DFT results

Task: estimate the PBEsol result for CeCu3GaAl in P2/m (+2.4% biaxial strain in the (010) plane).
Answer: calculated band gap 0.00 eV

Task: estimate the revPBE+D3(BJ) result for SiSn in Fmmm.
Answer: calculated band gap 0.00 eV

Experimentally, GaP0.75As0.25 (alloy, F-43m) has a band gap of 2.12 eV (300 K, indirect, single-crystal epitaxial film, optical measurement).
Q: What does PBE give for Ga4P3As in Cm (-3% uniaxial strain along [010])?
A: The calculated band gap is 1.03 eV.

Task: estimate the r2SCAN result for AgNaO in Pnma (under 8 GPa pressure).
Answer: calculated band gap 0.00 eV

Task: estimate the PBE0@PBE result for AlIn3Zn2O8 in R-3m.
Answer: calculated band gap 4.02 eV

Task: estimate the PBEsol result for SnSi7C8 in P3m1.
Answer: calculated band gap 0.70 eV

Q: What does GW (G₀W₀@PBE) give for hafnium zirconate (HfZrO4) in P-4m2 (-3% biaxial strain parallel to (001))?
A: The calculated band gap is 5.96 eV.

Experimentally, CdO (Fm-3m) at ambient pressure has an optical gap of 2.5 eV (direct).
Task: estimate the PBE+SOC result for CdO in Fm-3m (at 4 GPa).
Answer: calculated band gap 0.00 eV

Q: What does GW (G₀W₀@PBEsol) give for CsNaGeF6 in F-43m (lattice fixed to that of NaTlGeF6)?
A: The calculated band gap is 10.51 eV.

Task: estimate the HSE06@PBE result for Zn6MoWN8 in Pm (+1.5% biaxial strain in the (010) plane, other dimensions held).
Answer: calculated band gap 3.64 eV

Q: What does rev-vdW-DF2 give for RePbS2Se2 in P3m1 (under 6 GPa pressure)?
A: The calculated band gap is 0.00 eV.

Q: What does PBEsol+D3 give for Zn3S2Se in P3m1 (+2.4% biaxial strain parallel to (0001))?
A: The calculated band gap is 1.27 eV.

Task: estimate the PBEsol result for Nb2LiNaO6 in R3 (+0.75% biaxial strain parallel to (11-20)).
Answer: calculated band gap 3.09 eV

In experiments on ZnTe (F-43m), the band gap is 2.26 eV (cubic, 300 K).
Q: What does GW (G₀W₀@PBEsol) give for zinc telluride (ZnTe)?
A: The calculated band gap is 2.24 eV.

Task: estimate the HSE06@PBE result for Al2GaInO6 in R3 (-0.8% [0001] uniaxial strain).
Answer: calculated band gap 4.65 eV

Task: estimate the PBE result for In2CO in P4/mmm (+2% biaxial strain in the (001) plane).
Answer: calculated band gap 0.00 eV